fcc palladium, Nb_Pd, 1/27 substitution
functional: DFT (PBEsol)
density of states within about 0.4 eV of the Fermi level: 1.391 states/eV per atom

A15 V3Ge in Pm-3n, Re_Ge, 1/8 substitution
functional: DFT (PBEsol)
density of states within about 0.4 eV of the Fermi level: 1.128 states/eV per atom

intermetallic BaRuIn3 in Pm-3m, Vac_Ru^0, supercell of 40 atoms
functional: DFT (PBEsol)
density of states within about 0.4 eV of the Fermi level: 0.518 states/eV per atom

Mo9NiSi6 (molybdenum nickel silicide) in C2, Vac_Mo^0 (15-fold site), supercell of 32 atoms
functional: optB88-vdW
density of states within about 0.4 eV of the Fermi level: 0.648 states/eV per atom

Mn2FeGaN in P4/mmm, V substituting for Mn, 1 in 12
functional: DFT (PBEsol)
density of states within about 0.4 eV of the Fermi level: 0.887 states/eV per atom
spin polarisation near the Fermi level: -15.22 %
net spin moment of the cell: 14.1 μB
largest spin moment on one atom: 1.229 μB

B2 TlLa, Vac_La^0, supercell of 32 atoms
functional: DFT (PBEsol)
density of states within about 0.4 eV of the Fermi level: 0.906 states/eV per atom

FeBiO4 (iron bismuth oxide) in Cmmm, Vac_Fe^0, supercell of 24 atoms
functional: hybrid DFT (HSE06)
density of states within about 0.4 eV of the Fermi level: 0.068 states/eV per atom
spin polarisation near the Fermi level: 83.67 %
net spin moment of the cell: 11.99 μB
largest spin moment on one atom: 4.186 μB

VMo3S5Se3 in P3m1, neutral antisite vanadium on the Mo sublattice (site 2 of 3), supercell of 36 atoms
functional: DFT (r2SCAN)
density of states within about 0.4 eV of the Fermi level: 0.180 states/eV per atom
spin polarisation near the Fermi level: -19.04 %
net spin moment of the cell: 3.011 μB
largest spin moment on one atom: 0.978 μB

intermetallic Sc4Zn in I4/mmm, Cd_Zn, 1/5 substitution
functional: hybrid DFT (HSE06)
density of states within about 0.4 eV of the Fermi level: 1.036 states/eV per atom

intermetallic CaMgIn in Pnma
functional: r2SCAN+SOC
density of states within about 0.4 eV of the Fermi level: 0.565 states/eV per atom

TaReSi (tantalum rhenium silicide) in P31m
functional: vdW-DF3-opt2
density of states within about 0.4 eV of the Fermi level: 0.553 states/eV per atom

Zr6NO2 in Pnnm
functional: DFT (PBEsol)
density of states within about 0.4 eV of the Fermi level: 0.596 states/eV per atom

Ge5Si5C2 in P1, P_Si (site 5 of 5), 1/10 substitution
functional: hybrid DFT (HSE06)
density of states within about 0.4 eV of the Fermi level: 0.170 states/eV per atom

MAX-phase GaTi2N, Mo_Ti, 1/16 substitution
functional: OFR2
density of states within about 0.4 eV of the Fermi level: 0.438 states/eV per atom

intermetallic YTi2Co3 in P4/mmm
functional: r2SCAN-L
density of states within about 0.4 eV of the Fermi level: 0.820 states/eV per atom

Sr2CuO3 in Immm, La substituting for Sr, 1 in 10
functional: DFT (PBEsol)
density of states within about 0.4 eV of the Fermi level: 0.171 states/eV per atom